Simulation summary

BAs (space group F-43m), in biaxial tension in (110), equal strains in the plane, free along its normal by RPBE → mean in-plane true stress (at 0.8% biaxial strain) 2.54 GPa, mean in-plane true stress (at 2% biaxial strain) 6.05 GPa, mean in-plane true stress (at 4% biaxial strain) 11.1 GPa, mean in-plane true stress (at 6% biaxial strain) 15.2 GPa, mean in-plane true stress (at 8% biaxial strain) 18.4 GPa, mean in-plane true stress (at 10% biaxial strain) 20.8 GPa
rhombohedral LiTaO3 (lithium tantalate) (space group R3c), LiNbO3 prototype, isotropic in-plane tensile strain in (0001), out-of-plane dimension relaxed by RPBE → mean in-plane true stress (at 0.8% biaxial strain) 1.61 GPa, mean in-plane true stress (at 2% biaxial strain) 3.77 GPa, mean in-plane true stress (at 4% biaxial strain) 6.55 GPa, mean in-plane true stress (at 6% biaxial strain) 7.99 GPa
tetragonal TiAl (titanium aluminide) (space group P4/mmm), CuAu-type (L1_0), balanced biaxial tension within (100), zero stress normal to the plane by RPBE → mean in-plane true stress (at 9.6% biaxial strain) 8.56 GPa, mean in-plane true stress (at 10% biaxial strain) 8.52 GPa, mean in-plane true stress (at 10.5% biaxial strain) 8.38 GPa, mean in-plane true stress (at 11% biaxial strain) 7.90 GPa, mean in-plane true stress (at 12% biaxial strain) 5.53 GPa
hexagonal ZnO (zinc(II) oxide) (space group P63mc), wurtzite, equibiaxial tensile strain in the (10-10) plane, out-of-plane stress relaxed by GGA-PBEsol (remark: past the first instability in r2SCAN) → mean in-plane true stress (at 14% biaxial strain) 21.7 GPa, mean in-plane true stress (at 14.6% biaxial strain) 21.7 GPa, mean in-plane true stress (at 15% biaxial strain) 21.5 GPa
cubic GaSb (gallium antimonide) (space group F-43m), stretched equally in all directions within (111), thickness unconstrained by r²SCAN → mean in-plane true stress (at 12% biaxial strain) 8.39 GPa, mean in-plane true stress (at 14% biaxial strain) 8.86 GPa, mean in-plane true stress (at 16% biaxial strain) 9.18 GPa, mean in-plane true stress (at 18% biaxial strain) 9.34 GPa, mean in-plane true stress (at 20% biaxial strain) 9.37 GPa, mean in-plane true stress (at 22% biaxial strain) 9.34 GPa
cubic AlAs (aluminum arsenide) (space group F-43m), stretched equally in all directions within (100), thickness unconstrained by r²SCAN → mean in-plane true stress (at 0.8% biaxial strain) 0.93 GPa, mean in-plane true stress (at 2% biaxial strain) 2.25 GPa, mean in-plane true stress (at 4% biaxial strain) 4.22 GPa, mean in-plane true stress (at 6% biaxial strain) 5.96 GPa, mean in-plane true stress (at 8% biaxial strain) 7.50 GPa, mean in-plane true stress (at 10% biaxial strain) 8.88 GPa
NbN (space group Fm-3m), in biaxial tension in (110), equal strains in the plane, free along its normal by r²SCAN (remark: in r2SCAN the structure is unstable, or nearly so, even before it's strained) → mean in-plane true stress (at 20% biaxial strain) 52.7 GPa, mean in-plane true stress (at 22% biaxial strain) 55.5 GPa, mean in-plane true stress (at 24% biaxial strain) 57.6 GPa, mean in-plane true stress (at 26% biaxial strain) 58.5 GPa, mean in-plane true stress (at 28% biaxial strain) 58.3 GPa, mean in-plane true stress (at 30% biaxial strain) 57.9 GPa